First-principles data

Task: estimate the DFT-HSE06 result for the Mg4In3Ga2(1 0 0) surface (C2/m) (9.2 Å film).
Answer: calculated band gap 0.0 eV

Task: estimate the DFT-PBEsol result for neutral antisite yttrium on the platinum sublattice (Y_Pt) (next to 4 Cu, 5 Pt and 3 Y) in Y2Pt5Cu5 (Pmmm) (24-atom cell, from the pure elements).
Answer: formation energy 0.7 eV

Task: estimate the BLYP result for Cd2SeTe (Pmc2_1) (remark: doubtful: it includes the strain energy of another functional's geometry).
Answer: formation energy -0.6 eV/atom

Task: estimate the DFT-HSE06 result for InAl2BN4 (P-42m).
Answer: calculated widest gap near the Fermi level 3.301 eV and calculated gap between filled and empty levels 3.301 eV

Q: What does mBEEF give for the (10-10) surface of Cs3Rb2CuSb2 (R-3m) (9.0 Å film)?
A: The work function is 1.7 eV.

Task: estimate the DFT-HSE06 result for Br substituting for S (site 3 of 4) in ZrVS4 (Pc) (1 in 16).
Answer: net spin moment of the cell 5 μB and largest spin moment on one atom 1.699 μB

Q: What does DFT-HSE06 give for a (11-20) film of VGaO2 (about 8 Å thick (on the ordered crystal's own axes))?
A: The work function is 3.8 eV.

Task: estimate the r2SCAN+rVV10 result for PbGeI4 (C2/m).
Answer: mean electron effective mass 0.34 m_e

Q: What does vdW-DF-cx give for the ScPdAg(0 1 0) surface (Cmcm) (13.7 Å film)?
A: The density of states within about 0.2 eV of the Fermi level is 0.684 states/eV per atom.

Task: estimate the DFT-HSE06 result for oxygen-site bromine (Br_O) (site 2 of 3) in WAlO4 (C2/m) (1 in 24).
Answer: lattice constant a 9.376 Å, lattice constant b 5.729 Å, lattice constant c 4.688 Å, mean distance from the doped site to its 3 nearest neighbours 2.367 Å and change in volume per atom 6.082 %

Task: estimate the rVV10 result for Sb4S2SeTe3 (Cm).
Answer: mean electron effective mass 0.50 m_e

Q: What does DFT-r2SCAN give for the MgZrIrAl(1 1 0) surface (F-43m) (6.8 Å film)?
A: The work function is 3.8 eV.

Q: What does DFT-r2SCAN give for the Zn2GaPN4(1 0 0) surface (I-4) (6.7 Å film) (remark: doubtful: the cell's symmetry or starting geometry may have kept it from a lower structure)?
A: The ionization energy is 6.2 eV.

Task: estimate the DFT-HSE06 result for Au4AgCu2 (Pbam).
Answer: density of states within about 0.4 eV of the Fermi level 0.252 states/eV per atom

Q: What does DFT-r2SCAN give for CsSr2BiO5 (Immm)?
A: The volume is 18 Å³/atom.

Q: What does HISS give for the Ga4AlAsSb4(0 1 0) surface (Cm) (6.4 Å film)?
A: The ionization energy is 5.3 eV.

Q: What does r2SCAN+SOC give for neutral interstitial indium (In_i) in YRuIn3 (Pm-3m) (30-atom cell)?
A: The density of states within about 0.4 eV of the Fermi level is 0.364 states/eV per atom.

Q: What does DFT-r2SCAN give for aluminum-site silicon (Si_Al) in Pb2AlTaO6 (R-3) (1 in 4)?
A: The substitution energy is 3.5 eV.

Task: estimate the DFT-PBEsol result for a (11-20) film of Li2TlAsI6 (about 11 Å thick (on the ordered crystal's own axes), with Cl for the outermost I) (remark: doubtful: a label or description may not fit the structure that was computed).
Answer: ionization energy 6.1 eV

Task: estimate the DFT-PBEsol result for mercury-site silver (Ag_Hg) (next to 1 Se and 3 Te) in Cd4Hg2Se3Te3 (P3m1) (1 in 6) (remark: doubtful: the moment doesn't fit the electron count, so bands are partly filled on this k-mesh).
Answer: net spin moment of the cell 0.550 μB and largest spin moment on one atom 0.058 μB

Q: What does r2SCAN+SOC give for the (110) surface of TaMo (I4/mmm) (4.8 Å film)?
A: The density of states within about 0.2 eV of the Fermi level is 0.994 states/eV per atom.

Q: What does HISS give for niobium-site vanadium in HfNb2C2 (C2/m) (1 in 14)?
A: The density of states within about 0.4 eV of the Fermi level is 0.233 states/eV per atom.

Q: What does r2SCAN+rVV10 give for oxygen-site arsenic (As_O) in anatase (titanium dioxide) (1 in 20)?
A: The net spin moment of the cell is 1 μB and the largest spin moment on one atom is 0.402 μB.

Q: What does DFT-r2SCAN give for W substituting for Hf in HfCoGe2 (P4/nmm) (1 in 8)?
A: The density of states within about 0.4 eV of the Fermi level is 0.484 states/eV per atom.